Computed values

Task: estimate the r2SCAN meta-GGA result for Mn2ReTcO6 (R3).
Answer: mass density 7.39 g/cc, energy above the lowest-energy combination of other phases 95 meV atom⁻¹ and atomization energy per atom 5.44 eV per atom

Task: estimate the r²SCAN+U result for the strontium chromium ruthenium oxide Sr2CrRuO6 (Pmma, No. 51).
Answer: mass density 5.98 g/cc and energy above the lowest-energy combination of other phases 25 meV atom⁻¹

Q: What does r²SCAN+rVV10 give for rubidium tungstate (C2/m, No. 12)?
A: The mass density is 5.03 g/cc, the energy above the lowest-energy combination of other phases is -102 meV atom⁻¹ and the atomization energy per atom is 5.45 eV per atom.

Q: What does r2SCAN meta-GGA give for half-Heusler MgNiBi (F-43m)?
A: The mass density is 8.14 g/cc, the energy above the lowest-energy combination of other phases is -30 meV atom⁻¹, the atomization energy per atom is 3.09 eV per atom and the density of states at the Fermi energy is 0.48 per eV per atom.

Task: estimate the r2SCAN meta-GGA result for MgBa2Li2CsF9 (P63/mmc, No. 194).
Answer: mass density 5.02 g/cc and atomization energy per atom 4.84 eV per atom

Q: What does r²SCAN+U give for uranyl chloride (I4122, No. 98)?
A: The mass density is 2.28 g/cc and the energy above the lowest-energy combination of other phases is 66 meV atom⁻¹.
Measurements on UO2Cl2 (Pnma) find a density of 5.4 g/cm³.

Q: What does DFT (PBE) give for CeRu5Al4 (C2/m)?
A: The mass density is 8.45 g/cc, the energy above the lowest-energy combination of other phases is 26 meV atom⁻¹, the atomization energy per atom is 5.74 eV per atom and the density of states at the Fermi energy is 0.57 per eV per atom.

Q: What does r2SCAN meta-GGA give for SrSiB2O6 (P1)?
A: The mass density is 3.75 g/cc, the energy above the lowest-energy combination of other phases is 65 meV atom⁻¹ and the atomization energy per atom is 6.50 eV per atom.

Task: estimate the r2SCAN meta-GGA result for the lithium strontium silver carbide LiSrAgC4 (P1, No. 1).
Answer: mass density 3.66 g/cc, energy above the lowest-energy combination of other phases 337 meV atom⁻¹ and atomization energy per atom 5.03 eV per atom

Q: What does r2SCAN meta-GGA give for NaAu2Sn (Cmcm)?
A: The mass density is 10.12 g/cc, the energy above the lowest-energy combination of other phases is 52 meV atom⁻¹, the atomization energy per atom is 3.07 eV per atom and the density of states at the Fermi energy is 0.36 per eV per atom.

Task: estimate the r²SCAN+U result for V2Cs2HBr5 (Amm2, No. 38).
Answer: mass density 4.13 g/cc and energy above the lowest-energy combination of other phases 31 meV atom⁻¹

Task: estimate the r2SCAN meta-GGA result for orthorhombic lanthanum vanadite.
Answer: mass density 6.56 g/cc and atomization energy per atom 6.71 eV per atom

Task: estimate the r²SCAN+rVV10 result for MnK4O3I2 (C2/m, No. 12).
Answer: mass density 2.75 g/cc, energy above the lowest-energy combination of other phases 66 meV atom⁻¹ and atomization energy per atom 3.67 eV per atom

Task: estimate the r2SCAN meta-GGA result for the lanthanum iridium hydride LaIrH6 (R-3m, No. 166).
Answer: mass density 7.22 g/cc, energy above the lowest-energy combination of other phases 102 meV atom⁻¹ and atomization energy per atom 3.64 eV per atom

Q: What does r²SCAN+D4 give for LuO(OH) (Pnma)?
A: The mass density is 8.56 g/cc.

Task: estimate the r²SCAN+U result for the iron titanium oxide Fe5Ti3O12 (P1, No. 1).
Answer: mass density 4.87 g/cc and energy above the lowest-energy combination of other phases 11 meV atom⁻¹

Task: estimate the r2SCAN meta-GGA result for LaPtGe (P-6m2).
Answer: mass density 9.78 g/cc, energy above the lowest-energy combination of other phases 30 meV atom⁻¹, atomization energy per atom 5.67 eV per atom and density of states at the Fermi energy 0.74 per eV per atom

Q: What does r²SCAN+rVV10 give for RbV2HS2 (P4/mmm)?
A: The mass density is 3.93 g/cc, the energy above the lowest-energy combination of other phases is -70 meV atom⁻¹ and the atomization energy per atom is 4.32 eV per atom.

Q: What does r²SCAN+rVV10 give for UNbO6H2 (P21/c, No. 14)?
A: The mass density is 6.14 g/cc, the energy above the lowest-energy combination of other phases is 60 meV atom⁻¹ and the atomization energy per atom is 5.98 eV per atom.

Q: What does r²SCAN+U give for MnFeO3(OH) (Pc)?
A: The mass density is 4.82 g/cc.

Q: What does r²SCAN+D4 give for the yttrium copper sulfide YCu3S3 (R-3, No. 148)?
A: The mass density is 5.17 g/cc and the energy above the lowest-energy combination of other phases is 4 meV atom⁻¹.
As measured, YCu3S3 (trigonal, P-3) has a density of 4.9 g/cm³ (X-ray).

Q: What does r²SCAN+rVV10 give for the lithium silver vanadium oxide LiAg3VO4 (C2/m, No. 12)?
A: The mass density is 5.97 g/cc, the energy above the lowest-energy combination of other phases is 35 meV atom⁻¹ and the atomization energy per atom is 4.53 eV per atom.

Q: What does r2SCAN meta-GGA give for the iron zinc carbide Fe6Zn2C (P4/mmm, No. 123)?
A: The mass density is 7.69 g/cc, the energy above the lowest-energy combination of other phases is 86 meV atom⁻¹, the atomization energy per atom is 4.21 eV per atom and the density of states at the Fermi energy is 0.59 per eV per atom.

Q: What does DFT (PBE) give for the lead mercury chromium oxide Pb2HgCrO6 (P-1, No. 2)?
A: The mass density is 6.78 g/cc, the energy above the lowest-energy combination of other phases is -13 meV atom⁻¹ and the atomization energy per atom is 4.24 eV per atom.